Simulation summary

Task: estimate the vdW-DF2 result for CaLa4Zn5 (P4/mmm).
Answer: calculated E_g 0.00 eV

Task: estimate the optB88-vdW result for the (1 1 0) facet of MgNbPt2 (P4/mmm) (8.1 Å film).
Answer: calculated E_g 0.00 eV